r2SCAN+rVV10//rev-vdW-DF2 run on adsorbed CH3C(O)NC on Ru(0001) (remark: the same calculation in rev-vdW-DF2 missed its lab check) finished: formation energy ΔEf with respect to gaseous CH4, NH3, H2O and H2 = 3.32 eV